Simulation summary

Q: What does RPBE give for the ordered In$_{0.75}$Al$_{0.25}$P(11$\bar{2}$0) surface (P3m1) (thickness t = 6.1 Å) (remark: doubtful: it includes the strain energy of another functional's geometry)?
A: The E$_{surf}$ is 0.51 J m⁻².

Q: What does r2SCAN give for the NbAlN$_{2}$(11$\bar{2}$0) surface (P$\bar{3}$m1) (thickness t = 4.3 Å) (remark: doubtful: it includes the strain energy of another functional's geometry)?
A: The E$_{surf}$ is 2.63 J m⁻².

Task: estimate the PBEsol result for the NaAgClBr(11$\bar{2}$0) surface (R3m) (thickness t = 6.1 Å).
Answer: E$_{surf}$ 0.25 J m⁻²

Q: What does SevenNet-l3i5 (machine-learned potential) give for the (11-20) surface of MnNiAl (P63/mmc) (6.2 Å film)?
A: The E$_{surf}$ is 1.84 J m⁻².

Task: estimate the SevenNet-0 (machine-learned potential) result for the NbCoNiSi$_{2}$(1 0 0) surface (I$\bar{4}$m2) (thickness t = 3.6 Å).
Answer: E$_{surf}$ 1.93 J m⁻²

Q: What does PBEsol give for the ordered CdS$_{0.5}$Se$_{0.5}$(11$\bar{2}$0) surface (P3m1) (thickness t = 8.4 Å)?
A: The E$_{surf}$ is 0.32 J m⁻².

Q: What does PBEsol give for the (001) surface of B20 MnSi (P213) (8.9 Å film)?
A: The E$_{surf}$ is 2.47 J m⁻².

Task: estimate the PET-OMat-S (machine-learned potential) result for the SnSi$_{3}$C$_{2}$Ge$_{2}$(11$\bar{2}$0) surface (P3m1) (thickness t = 5.5 Å).
Answer: E$_{surf}$ 0.84 J m⁻²

Task: estimate the PW91 result for the W$_{2}$Mo(0 0 1) surface (Fmmm) (thickness t = 13.4 Å).
Answer: E$_{surf}$ 3.09 J m⁻²

Task: estimate the r2SCAN result for the BAlAsSb(11$\bar{2}$0) surface (R3m) (thickness t = 7.7 Å) (remark: doubtful: it includes the strain energy of another functional's geometry).
Answer: E$_{surf}$ 0.85 J m⁻²

Task: estimate the EAM (force field) result for the ordered W$_{0.5}$Mo$_{0.5}$(0 1 0) surface (Pmm2) (thickness t = 15.6 Å).
Answer: E$_{surf}$ 2.39 J m⁻²

Task: estimate the PBEsol result for the (010) surface of marcasite-type RuSb2 (Pnnm) (6.7 Å film).
Answer: E$_{surf}$ 1.28 J m⁻²

Task: estimate the PBE result for the B2 ScCd(1 1 0) surface (thickness t = 12.3 Å) (remark: doubtful: it includes the strain energy of another functional's geometry).
Answer: E$_{surf}$ 1.12 J m⁻²

Q: What does PBEsol give for the (010) surface of GaAl3N4 (Cm) (6.3 Å film)?
A: The E$_{surf}$ is 2.25 J m⁻².

Experimentally, Si3N4 (phase not stated) has a mean surface energy of 1.8 J/m² (clean powder surface).
Task: estimate the PBE result for the β-Si$_{3}$N$_{4}$(0001) surface (thickness t = 4.4 Å).
Answer: E$_{surf}$ 2.81 J m⁻²

Task: estimate the PBE result for the Cs$_{2}$TeCl$_{6}$(1 1 1) surface (Fm$\bar{3}$m) (thickness t = 5.8 Å) (remark: doubtful: it includes the strain energy of another functional's geometry).
Answer: E$_{surf}$ 0.01 J m⁻²

Q: What does r2SCAN give for the NiAs-type PtSn(11$\bar{2}$0) surface (P6$_{3}$/mmc) (thickness t = 4.1 Å) (remark: doubtful: it includes the strain energy of another functional's geometry)?
A: The E$_{surf}$ is 0.95 J m⁻².

Task: estimate the LDA result for the AuCuSb$_{2}$(10$\bar{1}$0) surface (P$\bar{3}$m1) (thickness t = 3.7 Å) (remark: doubtful: it includes the strain energy of another functional's geometry).
Answer: E$_{surf}$ 0.49 J m⁻²

Task: estimate the rev-vdW-DF2 result for the γ-Y$_{2}$Si$_{2}$O$_{7}$(0 1 0) surface (thickness t = 5.4 Å) (remark: doubtful: it includes the strain energy of another functional's geometry).
Answer: E$_{surf}$ 1.28 J m⁻²

Q: What does LDA give for the Co$_{4}$Cu(0 0 1) surface (Immm) (thickness t = 12.2 Å)?
A: The E$_{surf}$ is 3.20 J m⁻².

Task: estimate the r2SCAN result for the cubic BaCl$_{2}$(1 1 1) surface (thickness t = 17.1 Å).
Answer: E$_{surf}$ 0.22 J m⁻²

Q: What does SevenNet-0 (machine-learned potential) give for the BaSi(1 0 0) surface (Cmcm) (thickness t = 7.6 Å)?
A: The E$_{surf}$ is 0.49 J m⁻².

Q: What does PET-MAD-S 1.6 (machine-learned potential) give for the (1 0 1) face of khatyrkite (Al$_{2}$Cu) (thickness t = 7.5 Å)?
A: The E$_{surf}$ is 1.24 J m⁻².

Task: estimate the EAM (force field) result for the TaW$_{2}$Mo(0 0 1) surface (C2/c) (thickness t = 4.5 Å).
Answer: E$_{surf}$ 2.32 J m⁻²

Q: What does rev-vdW-DF2 give for the (110) surface of V2MnCo (P4/mmm) (8.1 Å film) (remark: doubtful: it includes the strain energy of another functional's geometry)?
A: The E$_{surf}$ is 2.73 J m⁻².

Q: What does PBE give for the Heusler FeCo$_{2}$Ge(1 1 0) surface (Fm$\bar{3}$m) (thickness t = 4.1 Å)?
A: The E$_{surf}$ is 1.68 J m⁻².

Q: What does MACE-MPA-0 (machine-learned potential) give for the BaCd$_{2}$Sb$_{2}$(11$\bar{2}$0) surface (P$\bar{3}$m1) (thickness t = 4.9 Å)?
A: The E$_{surf}$ is 0.41 J m⁻².

Task: estimate the SevenNet-l3i5 (machine-learned potential) result for the (010) surface of In3Al2P2As3 (Cm) (4.1 Å film).
Answer: E$_{surf}$ 0.50 J m⁻²

Task: estimate the r2SCAN+rVV10 result for the (100) surface of Pb4TeSSe2 (I4/mmm) (15.4 Å film) (remark: doubtful: it includes the strain energy of another functional's geometry).
Answer: E$_{surf}$ 0.36 J m⁻²

Q: What does PBE give for the ordered Sn$_{0.5}$Ge$_{0.5}$(1 0 0) surface (Fmmm) (thickness t = 5.5 Å)?
A: The E$_{surf}$ is 0.38 J m⁻².

Task: estimate the PET-OMat-S (machine-learned potential) result for the Ag$_{3}$Sn(1 0 0) surface (Pmmn) (thickness t = 4.7 Å).
Answer: E$_{surf}$ 0.54 J m⁻²

Q: What does PBE+D3(BJ) give for the In$_{2}$AlPAs$_{2}$(0 1 0) surface (Cm) (thickness t = 4.1 Å) (remark: doubtful: it includes the strain energy of another functional's geometry)?
A: The E$_{surf}$ is 0.68 J m⁻².